| compound | symmetry | system | method | remark | result |
|---|---|---|---|---|---|
| CuFe₂Zr₂ | C2/c | - | DFT-r2SCAN | - | heat of formation 0.14 eV atom⁻¹ |
| O₆SrV₂ | C2/m | (010) facet, 7.3 Å film | DFT-PBEsol | - | CBM depth below vacuum 3.77 eV |
| BaCu₂F₂S₂Sr | P4mm | neutral missing F atom (VF), 32-atom cell, from the pure elements | DFT-HSE06 | doubtful: it includes the strain energy of another functional's geometry | energy of formation 6.51 eV |
| Mo5B2P | Fmmm | As substituting for P, 1 in 4 | MACE-MPA-0 (machine-learned potential) | - | substitution energy 1.06 eV |
| CuPdSn₂ | P3̄m1 | neutral Sn-on-Pd antisite defect (SnPd), 36-atom cell | DFT-r2SCAN | - | mean outward displacement of first-shell atoms from the defect site 0.139 Å; maximum host-atom displacement 0.195 Å |
| Mg2AgF5 | Cmcm | neutral O interstitial, 48-atom cell, from the pure elements | r²SCAN+D4 | doubtful: it includes the strain energy of another functional's geometry | energy of formation 2.29 eV |
| GdPd2Si | Pnma | - | SevenNet-0 (machine-learned potential) | - | bulk modulus K 118 GPa |
| Au₇CuSn₈ | P3̄m1 | - | DFT-r2SCAN | - | electronic density of states near the Fermi level (within about 0.4 eV) 0.337 states/eV per atom |
| Ba₃O₂P₂Se₆ | P3̄m1 | - | DFT-r2SCAN | - | a-axis length 7.271 Å; cell parameter along the c axis 7.978 Å; mass density 4.454 g cm⁻³; mean nearest-neighbour (NN) spacing 2.136 Å; mean nearest-neighbour distance of P 1.513 Å |
| MnSn₂ | I4/mcm | substitutional Ca on the Mn site (CaMn), 25% Ca | PBEsol+DMFT | - | largest local d moment surviving at long times in the paramagnet 3.270 μ_B; largest equal-time local magnetic moment of any d shell 3.446 μ_B |
| Al₃Cu₂Y | P6/mmm | - | DFT-HSE06 | - | electronic density of states near the Fermi level (within about 0.4 eV) 0.220 states/eV per atom |
| Al₄CdSSb₄ | R3m | (112̄0) facet, 4.3 Å film | DFT-HSE06 | - | IP 5.66 eV |
| Au₄MgYZn₂ | R3̄m | (112̄0) facet, 6.7 Å film | DFT-r2SCAN | - | E_surf 1.03 J m⁻² |
| CuNi₃ | I4/mmm | neutral missing Ni atom (VNi) (site 2 of 3), 32-atom cell | DFT-r2SCAN | - | mean outward displacement of first-shell atoms from the defect site -0.021 Å; maximum host-atom displacement 0.056 Å |
| C₃Hf₈N₂ | C2/m | substitutional B on the C site (BC) (site 2 of 2), 1 in 6 | DFT-HSE06 | - | electronic density of states near the Fermi level (within about 0.4 eV) 0.315 states/eV per atom |
| AtLaNiO₆ | P312 | neutral F interstitial defect (Fᵢ), 27-atom cell | DFT-r2SCAN | - | net spin magnetization integrated over the cell 1 μ_B; largest single-site spin moment (m_max) 0.141 μ_B |
| NiPRh | P31m | - | DFT-r2SCAN | - | a-axis length 5.924 Å; cell parameter along the c axis 3.504 Å |
| Au₃Ba₂Ga₄Ge | C222 | substitutional Cd on the Ga site (CdGa) (site 2 of 3), 1 in 12 | r²SCAN+SOC | - | electronic density of states near the Fermi level (within about 0.4 eV) 0.468 states/eV per atom |
| CN₃Ti₂V₂ | R3̄m | - | v2-sregTM | - | electronic density of states near the Fermi level (within about 0.2 eV) 0.561 states/eV per atom |
| Pt₂ScSi | Cmcm | (110) facet, 3.4 Å film | DFT-PBEsol | - | E_surf 1.73 J m⁻² |
| AlFeMgO₄ | Imma | - | DFT-PBEsol | not the ground state | bulk modulus K 185 GPa |
| CaO₂Zn | Pnma | (001) facet, 16.0 Å film | TM | - | calculated smallest direct gap 1.642 eV |
| O₁₂Ta₄TiV | Cm | - | DFT-PBEsol | doubtful | enthalpy of mixing ΔH_mix from the Cm end members Ta₂TiO₆ and Ta₂VO₆ -0.139 meV per atom |
| Te₈TiZr₃ | C2/m | neutral F interstitial defect (Fᵢ), 24-atom cell | r²SCAN+D3(BJ) | - | electronic density of states near the Fermi level (within about 0.4 eV) 0.277 states/eV per atom |
| S₃Te₂Zn₅ | R3m | substitutional Bi on the S site (BiS) (site 3 of 3), 1 in 12 | DFT-PBEsol | - | substitution energy 2.83 eV |
| AlClH₄Na₂O₄ | P4/nmm | neutral missing Cl atom (VCl), 48-atom cell, from the pure elements | PBEsol+D3(BJ) | doubtful: it includes the strain energy of another functional's geometry | energy of formation 4.50 eV |
| Pb₃S₃SeSn | R3m | (112̄0) facet, 8.4 Å film | DFT-PBEsol | - | E_surf 0.32 J m⁻² |
| TiFeCoSn | F-43m | (110) surface, 4.2 Å film | DFT-r2SCAN | doubtful | mean nearest-neighbour (NN) spacing 2.469 Å; vertical distance between the film's topmost and bottommost nuclei 2.836 Å; min. internuclear distance 2.400 Å |
| Mn₃TaTi₂ | P4/mmm | (110) facet, 8.4 Å film | DFT-r2SCAN | doubtful | electronic density of states near the Fermi level (within about 0.2 eV) 0.808 states/eV per atom; near-E_F spin polarization -50.40 %; largest single-site spin moment (m_max) 3.299 μ_B |
| RuBiAs | P21/c | - | r²SCAN+SOC | doubtful: it includes the strain energy of another functional's geometry | heat of formation -0.13 eV atom⁻¹ |
| Co₅Ir | P6̄2m | (101̄0) facet, 11.3 Å film | DFT-PBEsol | - | electron work function 4.54 eV |
| AgPdSr₂ | Fm3̄m | (110) facet, 10.6 Å film | mTASK | - | electron work function 1.39 eV |